Calculated properties

ordered Mg<sub>0.125</sub>Zn<sub>0.875</sub>Se in F-43m, no. 216, Br on the Se site (BrSe), ordered alloy, 16e site, first shell of 3 Zn and 1 Mg atoms, mean neighbour distance 2.47 Å
functional: hybrid DFT (HSE06)
remark: this method missed its lab check
most positive stable charge: 1 e
lowest stable charge state: 0.00 e

zinc-blende ZnSe in F-43m, Pd on Zn's site
functional: DD-RSH-CAM
most positive stable charge: 1 e
lowest stable charge state: -1 e